Crystal  System  Functional  Length of the newly formed Al–Si bond in the product [angstrom]  Length of the newly formed Cl–Si bond in the product [angstrom]
clean Si(001)-2×1  reaction AlCl3(g) → AlCl2* + Cl* (dissociative adsorption; the two halves go to the two atoms of one dimer) at whichever two nearby dimer atoms give the lowest path (bare Si and bare Si), 2.36 nm² cell  r2SCAN+rVV10  2.42  2.08